Task: estimate the r2SCAN meta-GGA result for a (10-10) slab of hexagonal Nb₂Sr₄O₉ in No. 176.
Answer: surface energy 0.98 J m⁻²

Task: estimate the r2SCAN meta-GGA result for a (110) slab of tetragonal In₂Hg₂Sr in No. 139.
Answer: surface energy 0.60 J m⁻²

Task: estimate the r2SCAN+rVV10 result for a (114) slab of tetragonal Hg₄Te₃Se in No. 115.
Answer: surface energy 0.26 J m⁻²

Q: What does r2SCAN meta-GGA give for a (001) slab of tetragonal Ga₈CuSc₂ in No. 123?
A: The surface energy is 1.06 J m⁻².

Q: What does r2SCAN meta-GGA give for a (100) slab of orthorhombic Ga₄CdSrO₈ in No. 44?
A: The surface energy is 1.16 J m⁻².

Task: estimate the r2SCAN meta-GGA result for a (001) slab of orthorhombic MoYC₂ in No. 62.
Answer: surface energy 1.77 J m⁻²

Q: What does r2SCAN meta-GGA give for a (103) slab of tetragonal Zn₃HgTe₄ in No. 121?
A: The surface energy is 0.39 J m⁻².

Q: What does r2SCAN meta-GGA give for the (112) surface of MgCdTe2 in P-4m2?
A: The surface energy is 0.33 J m⁻².

Task: estimate the r2SCAN meta-GGA result for a (-111) slab of triclinic SnHf₃O₈ in No. 1.
Answer: surface energy 1.38 J m⁻²

Q: What does r2SCAN meta-GGA give for a (111) slab of cubic GaTcRu₂ in No. 225?
A: The surface energy is 2.53 J m⁻².

Task: estimate the r2SCAN+rVV10 result for a (0001) slab of hexagonal HfSe in No. 187.
Answer: surface energy 1.74 J m⁻²

Task: estimate the r2SCAN+rVV10 result for the (001) surface of Zr3In in P4/mmm.
Answer: surface energy 1.78 J m⁻²

Q: What does r2SCAN meta-GGA give for a (11-20) slab of rhombohedral InZn₂SbO₆ in No. 146?
A: The surface energy is 1.49 J m⁻².

Task: estimate the r2SCAN meta-GGA result for a (001) slab of orthorhombic Al₁₀Re₂Th in No. 63.
Answer: surface energy 1.54 J m⁻²

Task: estimate the r2SCAN+rVV10 result for a (20-1) slab of monoclinic ZnNiLa₂ in No. 11 (spin-unpolarized).
Answer: surface energy 0.93 J m⁻²

Q: What does r2SCAN+rVV10 give for the (131) surface of Bi2WO6 in Aea2?
A: The surface energy is 0.81 J m⁻².

Q: What does r2SCAN meta-GGA give for a (100) slab of monoclinic Zr₈C₃O₂ in No. 12?
A: The surface energy is 1.60 J m⁻².

Q: What does r2SCAN meta-GGA give for the (010) surface of YSc2S4 in Cmmm?
A: The surface energy is 0.56 J m⁻².

Task: estimate the r2SCAN+rVV10 result for a (001) slab of monoclinic Lu₂PbTe₄ in No. 10 (remark: may be polar).
Answer: surface energy 0.67 J m⁻²

Q: What does r2SCAN+rVV10 give for a (20-1) slab of monoclinic ThCu₂K₂S₄ in No. 12?
A: The surface energy is 0.47 J m⁻².

Q: What does r2SCAN meta-GGA give for a (001) slab of Ruddlesden–Popper V₃Sr₄O₁₀?
A: The surface energy is 0.71 J m⁻².

Task: estimate the r2SCAN+rVV10 result for a (310) slab of tetragonal GaY₅Te₄ in No. 87.
Answer: surface energy 0.70 J m⁻²

Q: What does r2SCAN meta-GGA give for the (0001) surface of CrCo3 in P-6m2?
A: The surface energy is 2.18 J m⁻².

Q: What does r2SCAN meta-GGA give for the (102) surface of Zr2Ni3P3 in Pnma (no spin)?
A: The surface energy is 1.65 J m⁻².

Task: estimate the r2SCAN meta-GGA result for a (110) slab of tetragonal TlBe₂Zr₂ in No. 127.
Answer: surface energy 1.95 J m⁻²

Q: What does r2SCAN meta-GGA give for a (111) slab of monoclinic Na₂Cs₂B₁₀O₁₇ in No. 15?
A: The surface energy is 0.53 J m⁻².

Q: What does r2SCAN+rVV10 give for a (11-23) slab of rhombohedral HgMgTeSe in No. 160?
A: The surface energy is 0.50 J m⁻².

Q: What does r2SCAN meta-GGA give for the (010) surface of Gd2ZrO5 in Pnma?
A: The surface energy is 1.11 J m⁻².

Q: What does r2SCAN meta-GGA give for the (011) surface of ErCd4 in Imma?
A: The surface energy is 0.75 J m⁻².

Q: What does r2SCAN meta-GGA give for a (001) slab of tetragonal CoFeMn₆ in No. 123?
A: The surface energy is 1.91 J m⁻².

Q: What does r2SCAN meta-GGA give for a (210) slab of cubic antiperovskite SnSr₃O?
A: The surface energy is 0.88 J m⁻².

Task: estimate the r2SCAN+rVV10 result for a (001) slab of monoclinic P₂H in No. 12.
Answer: surface energy 0.15 J m⁻²